* Zn2SSe (P-4m2), +3% biaxial strain in the (001) plane: r²SCAN+D3(BJ) ΔE vs. the undeformed cell 9.594 meV atom⁻¹, avg. in-plane stress (+ = tension) 2.446 GPa
* 2H-SiC (P63mc), -1% biaxial strain in the (10-10) plane: GW (G0W0 from PBE) calculated band gap Eg 3.10 eV; vs measured: unstrained SiC (2H, P63mc): band gap = 3.2 eV
* hexagonal CuPt (P63/mmc, no. 194): SCAN atomic volume 14.7 Å3/atom
* purple plague (AuAl2) (Fm-3m, no. 225), +1.6% biaxial strain in the (110) plane: DFT (PBEsol) intrinsic resistivity at 300 K 6.1 μΩ·cm; vs measured: unstrained AuAl2 (Fm-3m): resistivity = 8 μΩ cm
* cubic CdLu (Pm-3m, no. 221), on the lattice of LuZn: DFT-LDA calculated band gap Eg 0.00 eV
* monoclinic B2NP (Cm, no. 8), -0.75% uniaxial strain along [010]: r²SCAN+D3(BJ) ΔE vs. the undeformed cell 0.898 meV atom⁻¹, stress along the uniaxial loading direction (positive for tension) -4.162 GPa
* hexagonal NbTaN2 (P-6m2, no. 187): vdW-DF-C09 atomic volume 10.7 Å3/atom
* tetragonal PtRhCu2 (P4mm, no. 99): PET-MAD-S 1.6 (machine-learned potential) B0 189 GPa
* trigonal Li2F (P-3m1, no. 164): PW91 atomic volume 12.2 Å3/atom
* cubic SnPdMgCu (F-43m, no. 216): PET-OMAD-S (machine-learned potential) B0 105 GPa
* trigonal Al2PAs (P3m1, no. 156), +3.6% biaxial strain in the (0001) plane: DFT (PBE) calculated Eg (direct) 1.269 eV
* hexagonal AlSc2 (P63/mmc, no. 194): PET-OMAD-S (machine-learned potential) ΔEf -0.35 eV atom⁻¹
* antifluorite sodium selenide (Fm-3m, no. 225), +1% biaxial strain in the (111) plane, other dimensions held: r2SCAN meta-GGA ΔE vs. the undeformed cell 0.427 meV atom⁻¹, avg. in-plane stress (+ = tension) 0.530 GPa
* cubic VTa3 (Fm-3m, no. 225): DFT (PBEsol) atomic volume 16.6 Å3/atom
* KO3Cl phase II (R3m), on the lattice of KO3Br: DFT (PBEsol) mean distance to the closest neighbouring atom 1.779 Å, ⟨d⟩ from the Cl site to its 3 NNs 1.504 Å
* trigonal ZnMgBeTe3 (P3m1, no. 156): DFT (PBEsol) Debye characteristic temperature from elastic data 225.4 K